DFT results

Calculations on C24H22Na2O12P4 (space group P-1, No. 2) with r2SCAN with spin–orbit coupling yield a VB spin splitting of 0.00 meV, a valence-band spin-splitting coefficient α of 0.00 eV Å, an energy separation of the spin-split conduction bands of 0.00 meV and a spin-splitting parameter α of the conduction band of 0.00 eV Å.

Calculations on C19H14O3 (space group P-1) with HSE06 yield a calculated VBM–CBM gap of 3.2 eV.

Calculations on La6Ga11TaO28 (space group C2) with r2SCAN shifted to the HSE06 gap yield a direct-transition absorption onset at α = 1 × 10⁴ cm⁻¹ of 5.43 eV, a calculated onset–gap separation (E_onset − E_gap) of 0.12 eV, a direct-transition absorption onset at α = 10 × 10⁴ cm⁻¹ of 5.87 eV, a linear absorption coefficient (direct transitions, 589 nm) of 0.00 per μm and an ideal solar cell efficiency for a 0.5 μm thick absorber with direct absorption only of 0.0 %.

Calculations on Ge5 S4 Se1 (space group C2/m, No. 12) with r2SCAN yield a CIE 1976 lightness of 84, an a* of 1, a b* value of -7 and a CIELAB chroma of 7.